1. low-density non-crystalline InGaZnO4 (mass density 5.53 g/cm³), Ga atom (bonded to 5 O; 3.40 Å from the defect) at an O vacancy holding one H (charge -1; as H on metal; the missing O was bonded to 1 Ga and 2 Zn; nearest metals Zn at 1.8 Å, Zn at 2.5 Å, Ga at 2.7 Å, Zn at 3.4 Å and Ga at 3.8 Å): r2SCAN (remark: not checked against measurements; a learned potential made the glass; metals trap two of the electrons, and in HSE06 such forms are almost never as stable as charge +1; without the cell's charged background, about 0.2 eV higher per unit of positive charge; with the core hole its sign may differ) initial-state Ga 1s binding-energy shift (relative to its element's mean in the defect-free film) -0.19 eV, initial-state Ga 1s binding-energy shift (relative to the same atom without the defect) 0.03 eV